Simulation summary

r²SCAN run on orthorhombic Sn5La2Ca (space group Cmcm) finished: unscreened free-carrier plasma energy ħω_p = 2.27 eV, position of the lowest plasmon resonance = 13.01 eV, LSPR quality factor −ε′/ε″ (λ = 633 nm) = 0.12, solar energy absorption of an opaque layer = 41 %, fraction of daylight transmitted by a 10-nm-thick film = 20 %, hyperbolic spectral bandwidth Δ(ħω) = 0.00 eV
r2SCAN+rVV10 shifted to the HSE06 gap run on Nb2AsS10 (space group P21212) finished: calculated offset of the absorption onset above the band gap = 0.28 eV, direct absorption edge (α = 10 μm⁻¹) = 3.27 eV, direct-transition absorption coefficient α(589 nm) = 1.2 per μm, ideal solar cell efficiency η (thickness L = 0.5 μm, direct absorption) = 17.6 %
r2SCAN+rVV10 run on hexagonal PbRbSb (space group P6_3mc) finished: first-neighbor distance r(Pb–Sb) = 3.00 Å, first-neighbor distance r(Rb–Sb) = 3.59 Å
r²SCAN run on monoclinic Sc4GeSbSe2 (space group P2/m) finished: ωp = 3.59 eV, RMS Fermi velocity = 6.32 ×10⁵ m/s, λ × ρ0 = 24.3 ×10⁻¹⁶ Ω m², minimum plasma frequency = 3.47 eV, ωp,max = 3.72 eV, resistivity–mean free path product along the best axis = 23.0 ×10⁻¹⁶ Ω m²